[r2SCAN meta-GGA] wurtzite AlN co-doped with Zn (16.7% of cation sites) and Hf (16.7% of cation sites), unstressed single-domain crystal, disorder represented by a single Al32Zn8Hf8N48 quasirandom cell (remark: not checked against measurements): C11 = 320 GPa, C12 = 140 GPa, C13 = 121 GPa, C33 = 265 GPa, C44 = 95 GPa
[r2SCAN+rVV10] wurtzite Al0.75Sc0.25N with 4.17% Hf on the cation sublattice and 4.17% C on the anion sublattice, unstressed single-domain crystal, disorder represented by a single Al34Sc12Hf2C2N46 quasirandom cell (remark: not checked against measurements): C11 = 323 GPa, C12 = 154 GPa, C13 = 130 GPa, C33 = 226 GPa, C44 = 107 GPa
[r2SCAN+rVV10] wurtzite-structure ZnO alloyed with Mg at 50% cation-site occupancy, Mg atoms filling entire columns along c, σ = 0, Zn24Mg24O48 supercell, monodomain (remark: not checked against measurements): C11 = 207 GPa, C12 = 119 GPa, C13 = 106 GPa, C33 = 184 GPa, C44 = 46 GPa
[HSE06 hybrid DFT] HfO2 (polar orthorhombic, Pca2_1) co-doped with La on 6.25% and Ce on 3.12% of cation sites, with charge-compensating vacancies on 1.56% of the O sublattice, unstressed, one Hf29La2CeO63 special quasi-random structure, single-domain, long axis labelled 1, positive 3 along the polarization relative to the fluorite parent phase (remark: not checked against measurements): C11 = 329 GPa, C22 = 381 GPa, C33 = 384 GPa, C23 = 128 GPa, C13 = 99 GPa, C12 = 127 GPa